r2SCAN predicts that He$_{i}$ migration in ZrSiO$_4$ [I4$_1$/amd] (path: the lowest for long-range travel along one line, charge 0) (remark: not checked against measurements) has a lowest principal value of the elastic dipole difference, saddle point minus orientation-averaged ground state (positive = expansive) of -1.1 eV, a middle eigenvalue of ΔP = P$_{saddle}$ − ⟨P$_{ground}$ state⟩, with ⟨ ⟩ the average over orientations (positive for lattice expansion) of -0.4 eV and a largest eigenvalue of ΔP$_{ij}$ = P$_{ij}$(saddle) − ⟨P$_{ij}$(ground state)⟩ averaged over orientations (positive for lattice expansion) of 2.1 eV.

r2SCAN on HSE06 geometries gives a K atom occupying an Al lattice site in 2H-AlN (charge +1, spin 3/2, about C3v symmetry, nucleus: Al with 4 N at 1.86 to 1.89 Å, 1.89 Å from the atom with the most spin, mean of 6 alike) (remark: a state with opposed spins is lower; the ground state is unsure; the sign means little, as η is near 1) a ²⁷Al C$_Q$ of 4.11 MHz.

r2SCAN predicts that an In atom (bonded to 5 O; to 6 O without the defect; 2.05 Å from the defect) at an O vacancy (charge +2; the missing O was bonded to 1 In and 2 Ga; nearest metals In at 2.1 Å, Ga at 2.2 Å, Ga at 2.4 Å, Ga at 3.0 Å and Ga at 3.7 Å) in amorphous InGaO_x (In/Ga = 1/2) (remark: such values missed their lab check, which had only other elements; a learned potential made the glass; includes a lasting rearrangement of the glass) has a ¹¹⁵In quadrupolar coupling constant C_Q of 293 MHz and a quadrupole asymmetry parameter η of 0.49.

ωB97M-V//r2SCAN+rVV10 gives the reaction Sn* + pyridine(g) → Sn(py)* (py = pyridine) at a top Sn atom (originally bonded to 5 O and 1 F) on fluorinated rutile SnO2(110), with 9.3 F per nm² (1.29 nm² cell) (remark: not checked against measurements; a state may be metastable; sensitive to the slab's thickness) a ligand uptake energy (negative = exothermic) of 0.39 eV.

PBEsol on HSE06 geometries gives the N-N pair (N$_{O}$–N$_{O}$) in C-type Y$_2$O$_3$ (charge +2, spin 1, about C2 symmetry, nucleus: Y with 4 O at 2.18 to 2.21 Å and 2 N at 2.36 Å, 2.36 Å from the atom with the most spin) a N↑ − N↓ in the atom's Voronoi cell of 0.081 electrons.

HSE06-D3(BJ)//r2SCAN+rVV10 predicts that the reaction InCH3(g) → InCH3* (adsorption of a growth species) on clean InN(0001)-2×2 with In adatoms (1.30 nm² cell) (remark: not checked against measurements; its electronic state is in doubt) has an energy of the adsorbed system relative to the separated surface and adsorbate of -2.72 eV.

CCSD(T)//ωB97X-D3(BJ) predicts that the gas-phase dissociation HfCl4(NCMe) → HfCl4 + MeCN (NCMe: acetonitrile) (remark: not checked against measurements) has a bond dissociation energy at 0 K of 0.74 eV.

rev-vdW-DF2 predicts that Ge adatom on a freestanding 2H-MoSe$_2$ monolayer (remark: not checked against measurements) has a binding energy of the free neutral atom to the sheet (positive if bound) of 1.23 eV.

rev-vdW-DF2 gives CH$_3$CHCH$_2$N(CH$_3$)CH$_3$* on Al/Cu-terminated θ-CuAl$_2$(101) a net Bader charge of the adsorbate of -0.79 e, a change in work function due to adsorption of one adsorbate per 1.41 nm² of -0.77 eV and a harmonic ν$_{max}$ of the adsorbate of 3038 cm^-1.

r2SCAN predicts that an O atom (bonded to 1 Ga and 3 Zn at 1.82 to 2.07 Å) in amorphous GaZnO_x (Ga/Zn = 1/5) (pristine, quenched model 5) (remark: such values missed their lab check; a learned potential made the glass) has a nuclear quadrupole coupling constant C_Q of ¹⁷O of -2.91 MHz and a quadrupole asymmetry parameter η of 0.68.

HSE06-D3(BJ) gives the band of the symmetric Mo-F stretch of F bonded to Mo (mixed with the Al-O stretch of O bonded to three Al and Mo; one mode per cell) at the reacting site after the step MoF6 → MoF5* + F* on bare α-Al$_2$O$_3$(0001) slab (1.4 nm² per periodic cell) (remark: the product may have lower forms) a mean bond length ⟨r⟩ of the stretching bonds of 1.831 angstrom.

r2SCAN+rVV10//rev-vdW-DF2 gives Ir(CH2CHCH2)3 adsorbed on Ir(111) precovered with 5.6 CO per nm² (1.61 nm² cell) (remark: the same calculation in rev-vdW-DF2 missed its lab check on clean surfaces; it binds differently on the clean surface) a change in adsorption energy relative to the clean surface (positive = weaker binding) of 0.12 eV.